With HSE06, we obtain for Mg5HgO6 (space group C2/m) an elastic Debye temperature of 589.6 K. Calculations on TiWPtAl3 (space group Amm2) (ε_[010] = -1%, uniaxial) with r²SCAN (remark: without LO-TO splitting) yield a highest zone-center phonon frequency of 381 cm-1.